{"compound": "Rb2InBiI6", "space_group": "No. 146", "method": "HSE", "conduction-band effective mass [m_e]": 0.29}
{"compound": "TiIr2Al", "space_group": "No. 139", "system": "Ru(Ir) defect, 1 in 16", "method": "HSE", "substitution energy [eV]": 0.16}
{"compound": "Mg9CdAu6", "space_group": "No. 1", "system": "middle pair", "method": "HSE", "remark": "doubtful: it includes the strain energy of another functional's geometry", "pair interaction energy E_int (negative values indicate attraction) [eV]": 0.075}
{"compound": "WO3", "space_group": "Pbcm", "system": "V substituting for W, 1 in 8", "method": "r²SCAN", "lattice constant a [Å]": 3.925, "lattice parameter b [Å]": 7.587, "cell length c [Å]": 7.435, "doped-site bond distance d_avg, averaged over the 6 nearest neighbours [Å]": 1.908, "change in cell volume per atom [%]": -0.835}
{"compound": "Cu2InAlSe4", "space_group": "No. 121", "system": "Tl(In) defect, 1 in 4", "method": "r2SCAN-L", "remark": "doubtful: it includes the strain energy of another functional's geometry", "substitution energy [eV]": 1.01}
{"compound": "cubic perovskite BaNbO3", "space_group": "No. 221", "system": "W(Nb) defect, 1 in 7", "method": "BEEF-vdW", "remark": "doubtful: it includes the strain energy of another functional's geometry", "substitution energy [eV]": 2.60}
{"compound": "WN2", "space_group": "No. 227", "system": "Mo(W) defect, 1 in 8", "method": "r²SCAN", "lattice constant a [Å]": 8.500, "doped-site bond distance d_avg, averaged over the 4 nearest neighbours [Å]": 1.835, "change in cell volume per atom [%]": -0.131}
{"compound": "geikielite (MgTiO3)", "space_group": "R-3", "system": "Br substituting for O, 1 in 24", "method": "EV93", "net spin magnetic moment per cell [μB]": 0.998, "largest single-site spin moment (m_max) [μB]": 0.458}